RbAgTe (Pnma)
functional: a fit to the RPA's screening (on r2SCAN's bands)
inverse range of the screening: 1.22 Å⁻¹

beta-dilithium sulfate (P21/c)
functional: DFT (r2SCAN)
density: 2.24 g/cm³
energy above competing phases: -142 meV/atom
cohesive energy: 4.54 eV/atom
expt.: density = 2.22 g/cm³ (298 K)

Zr3Fe8Si (R-3m)
functional: DFT (r2SCAN)
volume: 14 Å³ per atom

ordered Cs0.5Rb0.5F (Fm-3m)
functional: r2SCAN+rVV10
magnetic moment: 0.0 μB per atom

Cu4PS (P4/mmm)
functional: PBEsol, at 300 K with vibrations
volume at 300 K with vibrations by PBEsol: 13.79 Å³ per atom

AlSeBr (Pnma)
functional: r2SCAN+rVV10
magnetic moment: 0.0 μB per atom

Na3LiWO5 (P-1)
functional: DFT (r2SCAN)
electronic permittivity by r2SCAN: 3.21

Sb3AsO6 (P-1)
functional: r2SCAN+rVV10
density: 5.22 g/cm³
energy above competing phases: 40 meV/atom
cohesive energy: 4.23 eV/atom

SnNb2CCl2 (P-3m1), wavelength: 633, thickness: 10
functional: DFT (PBEsol)
least plasma energy over polarisations: 0.48 eV
reflectance at 633 nm: 61 %
plasmonic quality −ε1/ε2 at 633 nm: 0.24
lightness L*: 83
redness a*: -1
yellowness b*: 2

ScSe (P63/mmc)
functional: linear response in PBEsol
electron-phonon coupling λ: 0.35

KLaSe2 (R-3m)
functional: DD-r2SCANH with spin-orbit coupling
calculated band gap: 3.5 eV

LuBiI3Br3 (R3)
functional: at 0 K, r2SCAN+D4
largest clamped Pockels coefficient r: 2.12 pm/V
largest clamped n³r: 19.3 pm/V
clamped n³r over the permittivity along the field in the best direction: 2.08 pm/V

Ru3RhGe4 (R3)
functional: DFT (r2SCAN)
spin polarisation of the current, negative for the minority spin: 99 %
lowest plasma frequency of any direction: 1.68 eV
highest plasma frequency of any direction: 1.81 eV
resistivity times mean free path: 39.0 10⁻¹⁶ Ω m²
resistivity times mean free path, along the best axis: 37.2 10⁻¹⁶ Ω m²
resistivity times mean free path, along the worst axis: 43.3 10⁻¹⁶ Ω m²

Rb2NaAlCl6 (Fm-3m)
functional: DFT (PBEsol)
volume: 25 Å³ per atom

Ba2HfZrO6 (P4/mmm)
functional: DFT (r2SCAN)
lowest optical vibration at Γ: 84 cm⁻¹
highest vibration at Γ, with the longitudinal shift: 777 cm⁻¹

BaNiPbSn3 (Cmcm)
functional: DFT (PBE)
density: 7.85 g/cm³
energy above competing phases: 46 meV/atom
cohesive energy: 3.54 eV/atom
states at Fermi level: 0.56 per eV per atom

Mg2PtSb (F-43m)
functional: DFT (r2SCAN)
formation energy: -0.2 eV per atom

Pt2GeSiTe2 (P21)
functional: DFT (r2SCAN)
formation energy: -0.5 eV per atom

potassium tin tribromide (Cmcm)
functional: hybrid DFT (HSE06)
calculated band gap: 2.7 eV

Ag2MgSe2 (P-3m1)
functional: DFT (r2SCAN)
magnetic moment: 0.0 μB per atom

Na2LiNbO4 (P2/c)
functional: DFT (r2SCAN)
magnetic moment: 0.0 μB per atom

LiPaF6 (Fm-3m)
functional: DFT (r2SCAN)
remark: without LO-TO splitting
highest zone-center phonon: 627 cm⁻¹

PbO (P21/m)
functional: derived from perturbation theory for the dielectric response (r2SCAN)
birefringence within the layers: 0.103

half-Heusler ScAuSn (F-43m)
functional: r2SCAN+rVV10
calculated band gap: 0.2 eV

Ba4Cd21Te5 (P321)
functional: r2SCAN+rVV10
formation energy: -0.6 eV per atom

CaO2 (C2/c)
functional: DFT (r2SCAN)
electronic permittivity: 3.19
lowest optical vibration: 159 cm⁻¹
highest vibration at Γ, with the longitudinal shift: 892 cm⁻¹
polar coupling factor 1/ε∞ − 1/ε0: 0.192

Si15N19 (C2/m)
functional: DFT (r2SCAN)
volume: 11 Å³ per atom

LiYCu2As2 (P-3m1)
functional: DFT (r2SCAN)
highest vibration at Γ, without the longitudinal shift: 344 cm⁻¹
lowest optical vibration: 70 cm⁻¹
frequency of Y in step with its own copies: 135 cm⁻¹

RbAgTa2O6 (Fm-3m)
functional: r2SCAN, of the electrons alone
refractive index: 2.337
birefringence: 0.000

Pd2PtCd (P4/mmm)
functional: DFT (r2SCAN)
formation energy: -0.3 eV per atom

NiCd4 (Im-3m)
functional: DFT (r2SCAN)
density: 7.73 g/cm³
energy above competing phases: 17 meV/atom
cohesive energy: 1.80 eV/atom
states at Fermi level: 0.31 per eV per atom

PrPd2Hg4Tl3 (Amm2)
functional: r2SCAN+rVV10
formation energy: -0.3 eV per atom